DFT results

Q: What does BEEF-vdW on rescaled rev-vdW-DF2 geometries give for O out-diffusion at the Si-terminated C49-TiSi2(021) surface (axes a < c < b, the most weakly bound atom of an adsorbed layer of 9.8 O atoms/nm² (8 per cell), with the others left on the surface, from its most stable site 2.37 to 4.73 Å deep to that up to 2.37 Å deep) (remark: not checked against measurements; the real surface would probably be partly covered by its own adatoms; the layer reconstructs the surface, and other reconstructions may be lower; a whole plane shifted sideways, so it may depend on the slab's size; not the effective barrier, as the route passes a lower minimum that would trap the atom)?
A: The energy of the saddle point relative to the starting site, without zero-point energy is 0.06 eV.

Task: estimate the rev-vdW-DF2 result for diffusion of subsurface F toward the Al-terminated NiAl(100) surface (7 F adatoms per cell (10.6 nm⁻²), the most weakly bound one resurfacing from its preferred site at most 2.15 Å deep to its preferred surface site while the rest remain adsorbed) (remark: not checked against measurements; the saddle leads to a state with a displaced host atom; not the effective barrier, as the route passes a lower minimum that would trap the atom).
Answer: energy of the saddle point relative to the starting site, without zero-point energy 0.08 eV